Computed values

| Compound | Space group | Theory | Result |
|---|---|---|---|
| AuIn4Na2Pd | Amm2, orthorhombic | r2SCAN meta-GGA | reflectance (450 nm) 62 %; reflectance (550 nm) 63 %; reflectance (633 nm) 65 %; reflectance (650 nm) 66 % |
| RbNaZn2F6 | P4/mmm | r2SCAN meta-GGA | calculated band gap 4.40 eV |
| AuOZr3 | Cmcm, orthorhombic | r2SCAN meta-GGA | permittivity at 633 nm (ε1) 1.1; permittivity at 633 nm (ε2) 24 |
| Ba2Bi2Pt | C2/m, monoclinic | r2SCAN+rVV10 | resistivity times mean free path along worst axis 113 ×10⁻¹⁶ Ω m² |